Simulation summary

When Sr$_2$MgPt$_3$Zn$_4$ (space group P-4m2) is calculated with DFT-r2SCAN, the nearest neighbours (Pt–Zn) is 2.55 Å, the nearest neighbours (Mg–Zn) is 2.66 Å and the nearest neighbours (Sr–Pt) is 3.20 Å. When LiInZrBr$_6$ (space group P-31c) is calculated with r2SCAN+rVV10, the nearest neighbours (Zr–Br) is 2.64 Å, the nearest neighbours (Li–Br) is 2.71 Å and the nearest neighbours (In–Br) is 3.19 Å. We ran r2SCAN+rVV10 on K$_3$Sc$_2$AlSe$_6$ (space group C2/m) and found that its nearest neighbours (Al–Se) is 2.61 Å, its nearest neighbours (Sc–Se) is 2.73 Å and its nearest neighbours (K–Se) is 3.20 Å. We ran DFT-r2SCAN on SrRhZn3 (space group C2/m) and found that its nearest neighbours (Rh–Zn) is 2.44 Å, its nearest neighbours (Zn–Zn) is 2.52 Å and its nearest neighbours (Sr–Zn) is 3.06 Å. We ran DFT-r2SCAN on KZnBe2F8 (space group R-3) and found that its nearest neighbours (Be–F) is 1.53 Å, its nearest neighbours (Zn–F) is 1.96 Å and its nearest neighbours (K–F) is 2.81 Å. We ran r2SCAN+U+rVV10 on TlCo$_2$SbCl$_8$ (space group C2/m) and found that its nearest neighbours (Co–Cl) is 2.21 Å, its nearest neighbours (Sb–Cl) is 2.63 Å and its nearest neighbours (Tl–Cl) is 3.23 Å. We ran DFT-r2SCAN on CoIrSb$_6$ (space group C2/m) and found that its nearest neighbours (Co–Sb) is 2.53 Å and its nearest neighbours (Ir–Sb) is 2.61 Å. When Y$_3$Co$_3$Al$_4$ (space group Pnma) is calculated with DFT-r2SCAN, the nearest neighbours (Co–Al) is 2.44 Å and the nearest neighbours (Y–Co) is 2.70 Å. When Li$_2$PaGeSe$_4$ (space group P2/m) is calculated with DFT-r2SCAN, the nearest neighbours (Li–Se) is 2.80 Å, the nearest neighbours (Pa–Se) is 2.81 Å and the nearest neighbours (Ge–Se) is 2.82 Å. When SrAuScSe$_3$ (space group Cmcm) is calculated with DFT-r2SCAN, the nearest neighbours (Au–Se) is 2.53 Å, the nearest neighbours (Sc–Se) is 2.78 Å and the nearest neighbours (Sr–Se) is 3.10 Å. When Bi$_2$S$_2$ICl (space group Pmm2) is calculated with r2SCAN+rVV10, the nearest neighbours (Bi–Cl) is 2.78 Å, the nearest neighbours (Bi–S) is 2.81 Å and the nearest neighbours (Bi–I) is 3.07 Å. We ran DFT-r2SCAN on Sc$_6$In$_2$BO (space group Fm-3m) and found that its nearest neighbours (Sc–O) is 2.26 Å, its nearest neighbours (Sc–B) is 2.29 Å and its nearest neighbours (Sc–In) is 3.22 Å. We ran r2SCAN+rVV10 on KPdInCl$_6$ (space group P312) and found that its nearest neighbours (Pd–Cl) is 2.52 Å, its nearest neighbours (In–Cl) is 2.53 Å and its nearest neighbours (K–Cl) is 3.07 Å. When KTlBeBr$_4$ (space group P2$_1$/m) is calculated with r2SCAN+rVV10, the nearest neighbours (Be–Br) is 2.17 Å, the nearest neighbours (K–Br) is 3.20 Å and the nearest neighbours (Tl–Br) is 3.36 Å. When half-Heusler TbPtSb is calculated with DFT-r2SCAN, the nearest neighbours (Pt–Sb) is 2.85 Å and the nearest neighbours (Tb–Pt) is 2.85 Å. We ran DFT-r2SCAN on Sc$_2$CoIr$_3$Si$_4$ (space group P-4m2) and found that its nearest neighbours (Co–Si) is 2.34 Å, its nearest neighbours (Ir–Si) is 2.34 Å and its nearest neighbours (Sc–Si) is 2.98 Å.